Calculated properties

Within r2SCAN + Boltzmann transport with a constant mean free path, Ni₅Ge₃ [No. 15] (structure relaxed with r2SCAN, axes chosen so that a > b > c) (remark: not checked against measurements) is found to have a transverse orbital magnetoresistance Δρ/ρ (averaged over three axes, with field times mean free path at 100 T nm) of 4.2 %, a transverse orbital magnetoresistance Δρ/ρ (averaged over three axes, with field times mean free path at 1000 T nm) of 88 %, a longitudinal orbital magnetoresistance Δρ/ρ (averaged over three axes, with field times mean free path at 100 T nm) of 2.1 % and a longitudinal orbital magnetoresistance Δρ/ρ (averaged over three axes, with field times mean free path at 1000 T nm) of 36 %. LiAg [No. 141] (after r2SCAN structural relaxation) was studied in r2SCAN + Boltzmann transport with a constant mean free path (remark: not checked against measurements; the lattice has imaginary phonons at 295 K in one or more functionals), where its transverse orbital magnetoresistance Δρ/ρ (averaged over three axes, with field times mean free path at 100 T nm) equals 0.89 %, its transverse orbital magnetoresistance Δρ/ρ (averaged over three axes, with field times mean free path at 1000 T nm) equals 25 %, its longitudinal orbital magnetoresistance Δρ/ρ (averaged over three axes, with field times mean free path at 100 T nm) equals 0.48 % and its longitudinal orbital magnetoresistance Δρ/ρ (averaged over three axes, with field times mean free path at 1000 T nm) equals 17 %. eta-phase (Nb₃Ni₂Si) (after r2SCAN structural relaxation) was studied in HSE06 + Boltzmann transport with a constant mean free path (remark: not checked against measurements), where its transverse orbital magnetoresistance Δρ/ρ (averaged over three axes, with field times mean free path at 100 T nm) equals 5.3 %, its transverse orbital magnetoresistance Δρ/ρ (averaged over three axes, with field times mean free path at 1000 T nm) equals 100 %, its longitudinal orbital magnetoresistance Δρ/ρ (averaged over three axes, with field times mean free path at 100 T nm) equals 3.4 % and its longitudinal orbital magnetoresistance Δρ/ρ (averaged over three axes, with field times mean free path at 1000 T nm) equals 41 %. CaPtSi [Pnma] (r2SCAN structure, axes b < a < c) was studied in PBEsol + Boltzmann transport with a constant mean free path (remark: not checked against measurements), where its transverse orbital magnetoresistance Δρ/ρ (averaged over three axes, with field times mean free path at 100 T nm) equals 1.8 %, its transverse orbital magnetoresistance Δρ/ρ (averaged over three axes, with field times mean free path at 1000 T nm) equals 39 %, its longitudinal orbital magnetoresistance Δρ/ρ (averaged over three axes, with field times mean free path at 100 T nm) equals 0.83 % and its longitudinal orbital magnetoresistance Δρ/ρ (averaged over three axes, with field times mean free path at 1000 T nm) equals 19 %.